According to RPBE ΔSCF on r²SCAN+rVV10 geometries, a surface Mo atom (bonded to 10 Mo, and to C and Ru of the adsorbate; level with the adsorbate-free surface's top heavy atom) beside intact adsorbed (2,4-dimethylpentadienyl)(ethylcyclopentadienyl)ruthenium on adsorbate-free Mo (110) facet (θ = 0.89 nm⁻²) (remark: its lab check passed, but had no case like this; partly dissociated, with a bond stretched by over 18%) has a Mo 3d5/2 binding energy (referenced to the Fermi level, calibrated to one measured line) of 227.79 eV and a Mo 3d5/2 CLS relative to the substrate component of -0.11 eV.